{"formula": "HgTl2PbBr4", "sg": "No. 12", "case": "-2.25% biaxial strain in the (010) plane", "xc": "SCAN0", "calculated band gap [eV]": 3.4}
{"formula": "CdZn4Se4Te", "sg": "No. 160", "xc": "SevenNet-l3i5 (machine-learned potential)", "energy of formation [eV per atom]": -0.6}
{"formula": "Ga5Al3As8", "sg": "No. 160", "xc": "HSE06 hybrid DFT", "calculated smallest direct gap [eV]": 1.633}
{"formula": "MnCo3Ga4", "sg": "P4/mmm", "xc": "HSE06 hybrid DFT", "remark": "doubtful", "elastic constant C44 [GPa]": 65.47, "Poisson's ratio (Hill average)": 0.249, "longitudinal speed of sound in a polycrystal [km/s]": 4.651, "transverse speed of sound in a polycrystal [km/s]": 2.689, "elastic Debye temperature [K]": 376.8}
{"formula": "InGaAl2N4", "sg": "No. 111", "case": "at 5 GPa", "xc": "GGA-PBEsol", "lowest optical phonon at the zone centre (negative if imaginary) [cm⁻¹]": 152.2, "mean lattice thermal conductivity at 300 K [W/(m K)]": 95.81, "lattice thermal conductivity across the c axis at 300 K [W/(m K)]": 103.9, "lattice thermal conductivity along the c axis at 300 K [W/(m K)]": 79.64, "mean lattice thermal conductivity at 300 K with a single isotope of each element [W/(m K)]": 98.23}
{"formula": "Pt5Au", "sg": "No. 123", "case": "-2.4% biaxial strain in the (001) plane", "xc": "HSE06 hybrid DFT", "remark": "without LO-TO splitting", "top optical phonon [cm⁻¹]": 177}
{"formula": "EuLiSF", "sg": "No. 129", "xc": "r2SCAN meta-GGA", "bulk modulus [GPa]": 56}
{"formula": "BiSbTe", "sg": "No. 12", "case": "at 1 GPa", "xc": "rVV10", "remark": "without LO-TO splitting", "top optical phonon [cm⁻¹]": 131}
{"formula": "K2LuTlI6", "sg": "No. 146", "xc": "r2SCAN meta-GGA", "energy of formation [eV per atom]": -1.6}
{"formula": "AgCu", "sg": "No. 166", "xc": "AM05", "density of states within about 0.2 eV of the Fermi level [states/eV per atom]": 0.284, "mean Fermi velocity [10⁵ m/s]": 12.23, "Drude plasma energy (mean over directions) [eV]": 8.942, "Drude plasma energy (in the basal plane) [eV]": 8.996, "Drude plasma energy (along c) [eV]": 8.834, "resistivity times mean free path, ρλ (mean over directions) [10⁻¹⁶ Ω m²]": 7.634}
{"formula": "In7Pb2", "sg": "No. 162", "xc": "DFT-LDA", "density of states within about 0.4 eV of the Fermi level [states/eV per atom]": 0.436, "highest zone-centre vibration of the computed cell [cm⁻¹]": 109.6}
{"formula": "MgZrIrTl", "sg": "F-43m", "xc": "r²SCAN+rVV10", "mean electron mass [electron masses]": 1.07}
{"formula": "Rb2InBi", "sg": "No. 63", "xc": "HSE06 hybrid DFT", "lowest optical phonon at the zone centre (negative if imaginary) [cm⁻¹]": -64.84}
{"formula": "Mg4AuGa", "sg": "I422", "case": "on the lattice of Mg4CuGa", "xc": "AM05", "calculated band gap [eV]": 0.0}
{"formula": "KNaLi2Se2", "sg": "No. 99", "xc": "r²SCAN+D3(BJ)", "energy of formation [eV per atom]": -1.4}
{"formula": "MoTiCN", "sg": "No. 160", "case": "at 7.5 GPa", "xc": "PET-OMat-S (machine-learned potential)", "remark": "without LO-TO splitting", "top optical phonon [cm⁻¹]": 684}
{"formula": "InGa6P7", "sg": "I-4m2", "case": "on the lattice of InGa6As7", "xc": "DFT-LDA", "calculated smallest direct gap [eV]": 0.482}
{"formula": "GaAl2As3", "sg": "No. 157", "xc": "DFT-LDA", "hole mass (harmonic mean over directions) [m_e]": 0.206}
{"formula": "Sc4Se3STe2", "sg": "No. 5", "case": "+2% biaxial strain in the (010) plane", "xc": "HSE06 hybrid DFT", "calculated band gap [eV]": 1.6}
{"formula": "RhCuAl4", "sg": "No. 166", "xc": "r2SCAN meta-GGA", "density [g/cm³]": 4.694, "mean distance to the nearest neighbour [Å]": 2.502, "lattice constant a [Å]": 4.073, "lattice constant c [Å]": 20.27, "mean distance from the Rh site to its 8 nearest neighbours [Å]": 2.513}
{"formula": "IrNi5", "sg": "No. 65", "xc": "HSE06 hybrid DFT", "remark": "doubtful: the cell isn't fully relaxed", "volume [Å³ per atom]": 12}
{"formula": "KAuSeS", "sg": "Pmc21", "xc": "TASK", "hole mass (harmonic mean over directions) [m_e]": 1.799}
{"formula": "Au2TeS", "sg": "Cmc21", "xc": "HSE06 hybrid DFT", "calculated band gap [eV]": 0.0}
{"formula": "SrBeSbH", "sg": "P3m1", "case": "-3% uniaxial strain along [0001]", "xc": "PET-MAD-S 1.6 (machine-learned potential)", "remark": "without LO-TO splitting", "top optical phonon [cm⁻¹]": 1562}